Computed values

crystal & case & method & remark & result \\
\hline
vacancy-compensated Sc-doped Pca2₁ ZrO$_2$, Sc on 6.25% of cation sites and vacancies on 1.56% of O sites & (111) layer biaxially strained by +2%, one Zr$_{30}$Sc$_2$O$_{63}$ quasirandom cell, no configurational averaging & r2SCAN+rVV10 & not checked against measurements & orientationally averaged static dielectric constant, clamped cell 28.5; static dielectric constant perpendicular to the film plane at constant strain 27.4; average high-frequency dielectric constant ε$_∞$ 4.99; low-frequency dielectric constant along [100], the long axis, at constant strain 22.2; static dielectric constant along b at fixed strain 29.6; clamped static relative permittivity along the polar axis c 33.9 \\
aluminum-doped tetragonal ZrO$_2$ (space group P42/nmc) with Al on 6.25% of its cation sites and compensating vacancies on 1.56% of its O sites & polar-phase (111) in-plane lattice, ε$_∥$ = +2%, this phase in its lowest-energy epitaxial orientation, single quasirandom Zr$_{30}$Al$_2$O$_{63}$ supercell & GGA-PBEsol & the same calculation in r2SCAN+rVV10 missed its lab check; the tetragonal cell is distorted, and is tetragonal only on average & orientationally averaged static dielectric constant, clamped cell 42.9; static ε$_{zz}$ at fixed strain, z along the film normal and the fourfold axis at about 55° to z 33.2; lowest principal static κ at fixed strain 20.2; intermediate principal static dielectric constant (strain-clamped) 42.3; largest principal static dielectric constant at fixed strain 66.2 \\
polar orthorhombic (Pca21) ZrO2 with In on 3.12% of the cation sites and Nb on 3.12% of the cation sites & stress-free, one quasi-random Zr30InNbO64 cell & r²SCAN & - & orientationally averaged static dielectric constant, clamped cell 26.3; low-frequency dielectric constant along [100], the long axis, at constant strain 22.1; static dielectric constant along b at fixed strain 28.5; clamped static relative permittivity along the polar axis c 28.2 \\
monoclinic P21/c Hf$_{0.5}$Zr$_{0.5}$O$_2$ with 6.25% Si substitution on the cation sublattice and 1.56% uncompensated vacancies on the O sublattice & zero stress, one Hf$_{15}$Zr$_{15}$Si$_2$O$_{63}$ special quasirandom structure (SQS) & HSE & not checked against measurements & orientationally averaged static dielectric constant, clamped cell 18.2; average high-frequency dielectric constant ε$_∞$ 4.40; lowest principal static κ at fixed strain 15.5; intermediate principal static dielectric constant (strain-clamped) 18.4; largest principal static dielectric constant at fixed strain 20.5 \\
perovskite SrTiO3 with 1 Hf for Ti in 4 formula units & (111) film at 0% biaxial strain, space group P1, pseudocubic axes a ≤ b ≤ c, single domain at 0 K and fixed strain & LDA & the same calculation in r2SCAN+rVV10 missed its lab check; a very soft mode makes the permittivity uncertain normal to the film; for one orientation of the dopants; the cell is polar, so this may be a frozen ferroelectric's response; omits the quantum motion that keeps real SrTiO3 non-polar & average static permittivity ⟨ε$_s$⟩ 169; static out-of-plane permittivity 169; static dielectric tensor component ε$_{aa}$ 265; static permittivity ε$_b$ 181; c-axis static κ 60.2 \\
La+Nb co-substituted ZrO$_2$ with the tetragonal P42/nmc structure (cation-site fractions: 6.25% La, 6.25% Nb) & zero stress, one Zr$_{28}$La$_2$Nb$_2$O$_{64}$ special quasirandom structure (SQS) & r²SCAN & the same calculation in r2SCAN+rVV10 missed its lab check & orientationally averaged static dielectric constant, clamped cell 48.8; lowest principal static κ at fixed strain 21.0; intermediate principal static dielectric constant (strain-clamped) 60.2; largest principal static dielectric constant at fixed strain 65.4 \\
P21/c monoclinic phase of ZrO$_2$ with Ce dopants occupying 6.25% of cation sites & polar-phase (111) in-plane lattice, ε$_∥$ = +3%, this phase in its lowest-energy epitaxial orientation, single quasirandom Zr$_{30}$Ce$_2$O$_{64}$ supercell & LDA & not checked against measurements & orientationally averaged static dielectric constant, clamped cell 22.1; out-of-plane static permittivity at fixed strain, long axis about 55° and twofold axis about 55° from the film normal, with the normal inside the obtuse monoclinic angle 22.2; average high-frequency dielectric constant ε$_∞$ 5.60; lowest principal static κ at fixed strain 18.5; intermediate principal static dielectric constant (strain-clamped) 23.0; largest principal static dielectric constant at fixed strain 24.7 \\
TiO$_2$ (rutile phase, 8-f.u. supercell, 1 Ti replaced with Zr) & (110) film at +2% biaxial strain, space group Cm, the ideal rutile cell's axes a ≤ b, single domain at 0 K and fixed strain & r2SCAN+rVV10 with PBEsol's Born charges and ε∞ & this method missed its lab check; functionals disagree on how polar it is; for one orientation of the dopants; the cell is polar, so this may be a frozen ferroelectric's response; its symmetry isn't settled; undoped rutile TiO2 comes out much too soft & average static permittivity ⟨ε$_s$⟩ 1800; static out-of-plane permittivity 109; static dielectric tensor component ε$_{aa}$ 700; static permittivity ε$_b$ 700; c-axis static κ 3990 \\
vacancy-compensated Er-doped Pca2₁ ZrO$_2$, Er on 6.25% of cation sites and vacancies on 1.56% of O sites & (001) layer biaxially strained by +2%, one Zr$_{30}$Er$_2$O$_{63}$ quasirandom cell, no configurational averaging & GGA-PBEsol & not checked against measurements & orientationally averaged static dielectric constant, clamped cell 28.9; static dielectric constant perpendicular to the film plane at constant strain 30.4; average high-frequency dielectric constant ε$_∞$ 5.42; low-frequency dielectric constant along [100], the long axis, at constant strain 23.7; static dielectric constant along b at fixed strain 32.6; clamped static relative permittivity along the polar axis c 30.4 \\
scandium-doped tetragonal Hf$_{0.5}$Zr$_{0.5}$O$_2$ (space group P42/nmc) with Sc on 6.25% of its cation sites and compensating vacancies on 1.56% of its O sites & polar-phase (001) in-plane lattice, ε$_∥$ = -3%, this phase in its lowest-energy epitaxial orientation, single quasirandom Hf$_{15}$Zr$_{15}$Sc$_2$O$_{63}$ supercell & r2SCAN+rVV10 & this method missed its lab check & orientationally averaged static dielectric constant, clamped cell 40.5; static ε$_{33}$^S/ε$_0$ (axis 3 along both the film normal and the fourfold axis) 18.3; lowest principal static κ at fixed strain 18.3; intermediate principal static dielectric constant (strain-clamped) 45.6; largest principal static dielectric constant at fixed strain 57.5 \\
Y-substituted rutile TiO$_2$ with interstitial hydrogen (16-f.u. supercell, 1 Y_Ti, 1 H_i) & lowest in energy of the configurations sampled, zero-stress P1 structure, undistorted rutile axes a ≤ b, monodomain at 0 K with strain held fixed & GGA-PBEsol & the same calculation in r2SCAN+rVV10 missed its lab check; the rutile cell can't hold a distortion that may lower it; the cell is polar, so this may be a frozen ferroelectric's response; undoped rutile TiO2 comes out much too soft & average static permittivity ⟨ε$_s$⟩ 249; static dielectric tensor component ε$_{aa}$ 185; static permittivity ε$_b$ 244; c-axis static κ 317 \\
tetragonal (P42/nmc) Hf0.5Zr0.5O2 with La on 6.25% of the cation sites, Ce on 3.12% of the cation sites and compensating vacancies on 1.56% of the O sites & stress-free, one quasi-random Zr15Hf14La2CeO63 cell & LDA & the same calculation in r2SCAN+rVV10 missed its lab check & orientationally averaged static dielectric constant, clamped cell 36.9; lowest principal static κ at fixed strain 25.4; intermediate principal static dielectric constant (strain-clamped) 37.9; largest principal static dielectric constant at fixed strain 47.4 \\
monoclinic P21/c ZrO$_2$ with 3.12% cation-site Ca doping and 1.56% of O sites vacant for charge compensation & polar-phase (001) in-plane lattice, ε$_∥$ = +3%, this phase in its lowest-energy epitaxial orientation, single quasirandom Zr$_{31}$CaO$_{63}$ supercell & LDA & not checked against measurements & orientationally averaged static dielectric constant, clamped cell 19.5; ε$_{zz}$(0) at fixed strain, z along the film normal, long and twofold axes perpendicular to z 21.4; average high-frequency dielectric constant ε$_∞$ 5.19; lowest principal static κ at fixed strain 16.7; intermediate principal static dielectric constant (strain-clamped) 20.4; largest principal static dielectric constant at fixed strain 21.4 \\
lutetium-doped tetragonal ZrO$_2$ (space group P42/nmc) with Lu on 12.5% of its cation sites and compensating vacancies on 3.12% of its O sites & zero stress, one Zr$_{28}$Lu$_4$O$_{62}$ special quasirandom structure (SQS) & GGA-PBEsol & the same calculation in r2SCAN+rVV10 missed its lab check & orientationally averaged static dielectric constant, clamped cell 36.4; lowest principal static κ at fixed strain 26.1; intermediate principal static dielectric constant (strain-clamped) 41.0; largest principal static dielectric constant at fixed strain 42.1 \\
tetragonal P42/nmc HfO$_2$ with Ti substituting 6.25% of the cations & polar-phase (111) in-plane lattice, ε$_∥$ = +3%, this phase in its lowest-energy epitaxial orientation, single quasirandom Hf$_{30}$Ti$_2$O$_{64}$ supercell & GGA-PBEsol & the same calculation in r2SCAN+rVV10 missed its lab check; the tetragonal cell is distorted, and is tetragonal only on average & orientationally averaged static dielectric constant, clamped cell 38.9; static ε$_{zz}$ at fixed strain, z along the film normal and the fourfold axis at about 55° to z 27.6; lowest principal static κ at fixed strain 20.1; intermediate principal static dielectric constant (strain-clamped) 34.9; largest principal static dielectric constant at fixed strain 61.7 \\
lutetium-doped tetragonal ZrO$_2$ (space group P42/nmc) with Lu on 18.8% of its cation sites and compensating vacancies on 4.69% of its O sites & zero stress, one Zr$_{26}$Lu$_6$O$_{61}$ special quasirandom structure (SQS) & r²SCAN & the same calculation in r2SCAN+rVV10 missed its lab check; the tetragonal cell is distorted, and is tetragonal only on average; nearer to cubic than to tetragonal & orientationally averaged static dielectric constant, clamped cell 32.8; lowest principal static κ at fixed strain 27.4; intermediate principal static dielectric constant (strain-clamped) 32.6; largest principal static dielectric constant at fixed strain 38.5 \\